DFT results

## alpha-Al<sub>2</sub>O<sub>3</sub> (R-3c, no. 167), Pb incorporated on the Al sublattice, total magnetic moment 1 μB for q = 0 and 0 μB for q = -1
r2SCAN + one-dimensional multiphonon theory with HSE06 coupling results
remark: such values missed their lab check badly, and real capture can be far faster
direct MPE electron capture cross section at 300 K (initial charge 0): 2.6e-22 cm²

## GaN, Cd–Cd complex (Cd<sub>Ga</sub>–Cd<sub>Ga</sub>), total magnetic moment 3 μB for q = +1 and 2 μB for q = 0
HSE06 + one-dimensional multiphonon theory results
remark: the spin is unsure; such values missed their lab check badly, and real capture can be far faster
hole trapping cross-section at 300 K, direct multiphonon mechanism, trap charge 0 before capture: 2.9e-15 cm²
hole trapping cross-section at 150 K, direct multiphonon mechanism, trap charge 0 before capture: 3.5e-15 cm²
hole trapping cross-section at 450 K, direct multiphonon mechanism, trap charge 0 before capture: 2.8e-15 cm²
hole capture coefficient C<sub>p</sub> at 300 K by direct multiphonon capture, initial charge state 0: 2.9e-08 cm³/s
E<sub>a</sub>(σ<sub>p</sub>) near 300 K, q = 0 before capture: 0.00 eV

## ordered Hf<sub>0.5</sub>Zr<sub>0.5</sub>O<sub>2</sub> (Pc, no. 7), Ti incorporated on the Hf sublattice, total magnetic moment 1 μB for q = +1 and 0 μB for q = 0
r2SCAN + one-dimensional multiphonon theory with HSE06 coupling results
remark: the same atoms are lower as another defect; one charge would lose its carrier to a band; the host also self-traps holes; from an extrapolated curve; such values missed their lab check badly, and real capture can be far faster
hole trapping cross-section at 300 K, direct multiphonon mechanism, trap charge 0 before capture: 1.2e-18 cm²

## rutile SnO<sub>2</sub> (P4<sub>2</sub>/mnm, no. 136), Mn incorporated on the Sn sublattice, total magnetic moment 3 μB for q = 0 and 4 μB for q = -1
r2SCAN + one-dimensional multiphonon theory with HSE06 coupling results
remark: one charge would lose its carrier to a band; such values missed their lab check badly, and real capture can be far faster
direct MPE electron capture cross section at 300 K (initial charge 0): 2.3e-23 cm²

## Si<sub>2</sub>N<sub>2</sub>O (Cmc2<sub>1</sub>, no. 36), P incorporated on the Si sublattice, total magnetic moment 1 μB for q = 0 and 0 μB for q = -1
r2SCAN + one-dimensional multiphonon theory with HSE06 coupling results
remark: one charge is never the lowest (negative U); it has rearranged away from the named sites; one vibration describes it poorly; such values missed their lab check badly, and real capture can be far faster
direct MPE electron capture cross section at 300 K (initial charge 0): 2.2e-14 cm²

## Ge, S–Bi complex (S<sub>Ge</sub>–Bi<sub>Ge</sub>), total magnetic moment 1 μB for q = 0 and 0 μB for q = -1
HISS + one-dimensional multiphonon theory with HSE06 coupling results
remark: it has rearranged away from the named sites; one charge is never the lowest (negative U); such values missed their lab check badly, and real capture can be far faster
direct MPE electron capture cross section at 300 K (initial charge 0): 4.6e-15 cm²

## Si, Si–Bi complex (Si<sub>i</sub>–Bi<sub>Si</sub>), total magnetic moment 1 μB for q = 0 and 0 μB for q = -1
r2SCAN + one-dimensional multiphonon theory with HSE06 coupling results
remark: it has rearranged away from the named sites; other routes probably dominate; such values missed their lab check badly, and real capture can be far faster
direct MPE electron capture cross section at 300 K (initial charge 0): 1.5e-15 cm²

## beta-Ga2O3 (C2/m), F on O's site next to a vacancy of Ga, on the Ga site with 4 O neighbours at a mean 1.84 Å and the O site with 3 Ga neighbours at a mean 1.91 Å, net spin 1 μB at charge -1 and 0 μB at charge -2, in a metastable form at charge -1
HISS + one-dimensional multiphonon theory with HSE06 coupling results
remark: the host also self-traps holes; from an extrapolated curve; other routes probably dominate; such values missed their lab check badly, and real capture can be far faster
hole trapping cross-section at 300 K, direct multiphonon mechanism, trap charge -2 before capture: 5e-16 cm²

## monoclinic HfO<sub>2</sub>, Si–Nb complex (Si<sub>Hf</sub>–Nb<sub>Hf</sub>), total magnetic moment 0 μB for q = +1 and 1 μB for q = 0
r2SCAN + one-dimensional multiphonon theory with HSE06 coupling results
remark: from an extrapolated curve; other routes probably dominate; near or past the s-wave limit, so it only shows fast capture; such values missed their lab check badly, and real capture can be far faster
direct MPE electron capture cross section at 300 K (initial charge +1): 3.5e-14 cm²

## rutile GeO<sub>2</sub>, Tc incorporated on the Ge sublattice, total magnetic moment 1 μB for q = +2 and 2 μB for q = +1
HISS + one-dimensional multiphonon theory with HSE06 coupling results
remark: such values missed their lab check badly, and real capture can be far faster
hole trapping cross-section at 300 K, direct multiphonon mechanism, trap charge +1 before capture: 1.3e-18 cm²

## AlN, vanadium incorporated on the Al sublattice, total magnetic moment 0 μB for q = +2 and 1 μB for q = +1
HSE06 + one-dimensional multiphonon theory results
remark: other routes probably dominate; such values missed their lab check badly, and real capture can be far faster
hole trapping cross-section at 300 K, direct multiphonon mechanism, trap charge +1 before capture: 3.5e-23 cm²
hole trapping cross-section at 150 K, direct multiphonon mechanism, trap charge +1 before capture: 4.2e-24 cm²
hole trapping cross-section at 450 K, direct multiphonon mechanism, trap charge +1 before capture: 1.1e-22 cm²
hole capture coefficient C<sub>p</sub> at 300 K by direct multiphonon capture, initial charge state +1: 3.3e-16 cm³/s
E<sub>a</sub>(σ<sub>p</sub>) near 300 K, q = +1 before capture: 0.07 eV

## GaP, native P interstitial, overall spin moment 0 μB when the defect charge is +1, 1 μB when it is 0, metastable arrangement when it is +1
HSE06 + one-dimensional multiphonon theory results
remark: such values missed their lab check badly, and real capture can be far faster
hole trapping cross-section at 300 K, direct multiphonon mechanism, trap charge 0 before capture: 3e-16 cm²
hole trapping cross-section at 150 K, direct multiphonon mechanism, trap charge 0 before capture: 1.5e-16 cm²
hole trapping cross-section at 450 K, direct multiphonon mechanism, trap charge 0 before capture: 4.1e-16 cm²
hole capture coefficient C<sub>p</sub> at 300 K by direct multiphonon capture, initial charge state 0: 4.2e-09 cm³/s
E<sub>a</sub>(σ<sub>p</sub>) near 300 K, q = 0 before capture: 0.02 eV